DFT results

Q: What does HSE06 ΔSCF on r2SCAN geometries give for Ga-Zn-O in the amorphous phase (Ga:Zn at. ratio 1:1) (defect-free, quenched sample 4) (remark: such values missed their lab check; a learned potential made the glass)?
A: The shift in the mean binding-energy separation (O 1s minus Ga 2p) with respect to crystalline β-Ga2O3 is -0.13 eV and the shift of the mean ΔBE (O 1s − Zn 2p) from its value in crystalline ZnO is -0.14 eV.